* Li2SrPuCl8 (P-1): r2SCAN+U mean Li Bader volume 4.1 Å^3, mean Sr Bader volume 19.3 Å^3, mean Pu Bader volume 18.1 Å^3, mean Cl Bader volume 35.3 Å^3
* Zr4RhPd (Cmmm): r2SCAN mean Zr Bader volume 17.2 Å^3, mean Rh Bader volume 24.1 Å^3, mean Pd Bader volume 22.6 Å^3
* C12H12N4NiO4 (Fddd): r2SCAN+rVV10 mean Ni Bader volume 9.1 Å^3, mean C Bader volume 9.3 Å^3, mean O Bader volume 15.4 Å^3, mean N Bader volume 15.7 Å^3, mean H Bader volume 5.3 Å^3
* Ga2Ag5 (C2/c, No. 15): r2SCAN mean Ag Bader volume 17.4 Å^3, mean Ga Bader volume 15.6 Å^3
* BaSrNbO4 (I4mm): r2SCAN mean Ba Bader volume 22.8 Å^3, mean Sr Bader volume 17.6 Å^3, mean Nb Bader volume 9.9 Å^3, mean O Bader volume 14.3 Å^3
* C6H12N2O8 (P21/c, No. 14): r2SCAN+rVV10 mean C Bader volume 5.9 Å^3, mean H Bader volume 3.3 Å^3, mean O Bader volume 16.6 Å^3, mean N Bader volume 12.7 Å^3
* NiHf3 (Pm-3n, No. 223): r2SCAN mean Hf Bader volume 18.0 Å^3, mean Ni Bader volume 21.1 Å^3
* Pd3Ag2Al (Cmmm): r2SCAN mean Pd Bader volume 18.1 Å^3, mean Ag Bader volume 16.0 Å^3, mean Al Bader volume 6.3 Å^3
* AgAsS3 (Pnma): r2SCAN+rVV10 mean Ag Bader volume 23.5 Å^3, mean As Bader volume 23.1 Å^3, mean S Bader volume 25.0 Å^3
* FeBaNaH6 (F-43m, No. 216): r2SCAN mean Na Bader volume 10.3 Å^3, mean Ba Bader volume 25.8 Å^3, mean Fe Bader volume 11.3 Å^3, mean H Bader volume 10.7 Å^3
* NaRe2O2Cl6 (Immm): r2SCAN+rVV10 mean Na Bader volume 9.6 Å^3, mean Re Bader volume 11.6 Å^3, mean O Bader volume 11.9 Å^3, mean Cl Bader volume 26.8 Å^3
* Ga2Pd8P (C2/m, No. 12): r2SCAN mean Pd Bader volume 16.1 Å^3, mean Ga Bader volume 11.3 Å^3, mean P Bader volume 12.2 Å^3
* GaCd2AgSe4 (Pm, No. 6): r2SCAN+rVV10 mean Ag Bader volume 23.0 Å^3, mean Cd Bader volume 22.3 Å^3, mean Ga Bader volume 15.8 Å^3, mean Se Bader volume 32.7 Å^3
* W2Ta2O11 (R-3m, No. 166): r2SCAN+rVV10 mean Ta Bader volume 9.0 Å^3, mean W Bader volume 11.3 Å^3, mean O Bader volume 16.8 Å^3
* Tl4RbCl5 (Immm, No. 71): r2SCAN+rVV10 mean Rb Bader volume 27.9 Å^3, mean Tl Bader volume 32.5 Å^3, mean Cl Bader volume 33.8 Å^3
* AmCs2Br6 (P-3m1, No. 164): r2SCAN+rVV10 mean Cs Bader volume 38.1 Å^3, mean Am Bader volume 18.9 Å^3, mean Br Bader volume 38.3 Å^3
* Hf2Co2Pt (P4/mbm): r2SCAN mean Hf Bader volume 12.9 Å^3, mean Co Bader volume 14.5 Å^3, mean Pt Bader volume 22.5 Å^3
* LaCa2Sr3Te6 (C2/m, No. 12): r2SCAN+rVV10 mean Sr Bader volume 20.4 Å^3, mean Ca Bader volume 15.1 Å^3, mean La Bader volume 24.6 Å^3, mean Te Bader volume 49.9 Å^3
* Ru4La3Ge4 (I-43m, No. 217): r2SCAN mean La Bader volume 22.7 Å^3, mean Ru Bader volume 19.3 Å^3, mean Ge Bader volume 20.0 Å^3
* CuNiAsS2 (Cmc21): r2SCAN mean Cu Bader volume 12.5 Å^3, mean Ni Bader volume 10.7 Å^3, mean As Bader volume 17.3 Å^3, mean S Bader volume 19.7 Å^3
* Ca5CuAg2 (Pbam): r2SCAN mean Ca Bader volume 17.7 Å^3, mean Cu Bader volume 47.3 Å^3, mean Ag Bader volume 49.0 Å^3
* Zn2Pt2Ba (I4/mmm, No. 139): r2SCAN mean Ba Bader volume 24.1 Å^3, mean Pt Bader volume 25.8 Å^3, mean Zn Bader volume 14.4 Å^3
* IrCoCr2 (I4/mmm, No. 139): r2SCAN mean Cr Bader volume 10.2 Å^3, mean Co Bader volume 11.7 Å^3, mean Ir Bader volume 19.0 Å^3
* C11H11F3O4 (C2, No. 5): r2SCAN+rVV10 mean C Bader volume 8.0 Å^3, mean H Bader volume 4.9 Å^3, mean O Bader volume 15.1 Å^3, mean F Bader volume 15.4 Å^3